crystal & space group & system & theory & remark & result \\
\hline
YPd5Sn & P4/mmm & neutral Pd vacancy (12-fold site), 28-atom cell, from the pure elements & PBEsol & - & formation energy E$_{f}$ 1.83 eV \\
K2CuP & Cmcm & neutral P-on-Cu antisite, 32-atom cell, from the pure elements & rev-vdW-DF2 & doubtful: it includes the strain energy of another functional's geometry & formation energy E$_{f}$ 0.57 eV \\
Pd$_{5}$Ag$_{2}$Cu$_{2}$Sn$_{3}$ & Imm2 & - & r2SCAN & - & ΔE$_{f}$ -0.26 eV per atom \\
TeBr$_{4}$ & P$\bar{1}$ & neutral interstitial Li atom, 30-atom supercell, Br-rich conditions & r2SCAN+D3(BJ) & doubtful: it includes the strain energy of another functional's geometry & formation energy E$_{f}$ -2.28 eV \\